We ran r2SCAN on LiZnMn2S4 (I-4) and found that its ΔHf is -1.0 eV/atom.

We ran r2SCAN+rVV10 on hexagonal LiSrSb (P-6m2, no. 187) (spin-paired calculation) and found that its shear modulus is 25.4 GPa and its Young's modulus E is 61.4 GPa.

We ran r2SCAN+U on monoclinic CeSnF7 (P2_1, no. 4) and found that its shear modulus is 24.7 GPa and its Young's modulus E is 60 GPa.

When YMnAl (P-62m) is calculated with r2SCAN, the magnetization M is 0.5 μB per atom.